Simulation summary

With r2SCAN+rVV10, we obtain for rhombohedral Sc1 Se3 Si1 (R-3, no. 148) a highest phonon frequency of 572 cm-1, a mean phonon frequency of 201 cm-1, a Debye temperature of the mean phonon frequency of 386 K, a widest phonon gap of 131 cm-1, a zero point energy of 37.4 meV/atom and an isochoric specific heat at 298 K of 0.365 J/(g K). Calculations on tetragonal As1 Mg1 Na1 (P4/nmm, no. 129) with HSE06 + SOC yield a undoped Seebeck coefficient (a, 900 K) of -588 μV/K and a undoped Seebeck coefficient (c, 900 K) of -860 μV/K. Calculations on electrons as charge carriers in tetragonal copper magnesium tin selenide (Cu2MgSnSe4) (I-4, no. 82) with r2SCAN + SOC (remark: The undoped crystal's own electrons and holes change the coefficient by 10 μV/K or more up to 10¹⁸ per cm³ at 600 K and up to 10¹⁹ at 900 K, and the second set's often at heavier doping and lower temperature too. Those values hang on the gap, and on giving electrons and holes the same relaxation time. r2SCAN usually makes a gap too narrow. HSE06 gives these bands a gap of 0.93 eV) yield a highest power factor over relaxation time (300 K) of 3.9 ×10¹⁰ W/(m K² s), a highest power factor over relaxation time (600 K) of 13 ×10¹⁰ W/(m K² s) and a highest power factor over relaxation time (900 K) of 23 ×10¹⁰ W/(m K² s). With r2SCAN+rVV10, we obtain for monoclinic Ba2 Bi1 In1 O1 (P21/m, no. 11) a mean phonon frequency (Ba) of 84 cm-1, a mean phonon frequency (In) of 106 cm-1, a mean phonon frequency (Bi) of 68 cm-1 and a mean phonon frequency (O) of 300 cm-1. With r2SCAN + SOC, we obtain for holes in orthorhombic B1 Ca2 F1 N2 (Pnma, no. 62) a Seebeck coefficient at 900 K (doping 1e+18 per cm³) of 672 μV/K, a Seebeck coefficient at 900 K (doping 1e+19 per cm³) of 474 μV/K, a Seebeck coefficient at 900 K (doping 1e+20 per cm³) of 278 μV/K and a Seebeck coefficient at 900 K (doping 1e+21 per cm³) of 106 μV/K. Calculations on K2Sn2O3 (I213) with r²SCAN yield a strongest infrared line of 531 cm-1, a strongest infrared line's intensity of 2897 km/mol, a total infrared intensity of 5159 km/mol and a highest polar longitudinal frequency of 701 cm-1. With r²SCAN, we obtain for hexagonal Ga1 O1 Sb1 Sr1 (P63mc, no. 186) (at 600 kelvin) a frequency below which heat is carried (50%) of 54 cm-1 and a frequency below which heat is carried (90%) of 108 cm-1. Calculations on holes in zeta-vanadia with HSE06 + SOC (remark: The holes are so heavy that they may hop rather than move in bands, which the calculation assumes) yield a Seebeck coefficient at 600 K (doping 1e+18 per cm³) of 752 μV/K, a Seebeck coefficient at 600 K (doping 1e+19 per cm³) of 553 μV/K, a Seebeck coefficient at 600 K (doping 1e+20 per cm³) of 354 μV/K and a Seebeck coefficient at 600 K (doping 1e+21 per cm³) of 149 μV/K. With r2SCAN+rVV10, we obtain for tetragonal Cu2 Hg1 Sn1 Te4 (I-42m, no. 121) (remark: without LO-TO splitting) a highest zone-center phonon frequency of 191 cm-1. Calculations on orthorhombic ferric borate (FeBO3) (Pnma, no. 62) with r2SCAN+U (remark: without LO-TO splitting) yield a highest zone-center phonon frequency of 1323 cm-1. Calculations on monoclinic Ca1 Fe1 La1 O6 Ti1 (Pc, no. 7) (at 600 kelvin) with r2SCAN+U yield a cubic forces at classical thermal displacements percent of harmonic of 19, a four phonon percent of heat carrying phonons scattering of 12 and a tunnelling percent of conductivity of 43. With r²SCAN, we obtain for cubic Nd2 O7 Tc2 (Fd-3m, no. 227) (remark: without LO-TO splitting) a highest zone-center phonon frequency of 706 cm-1.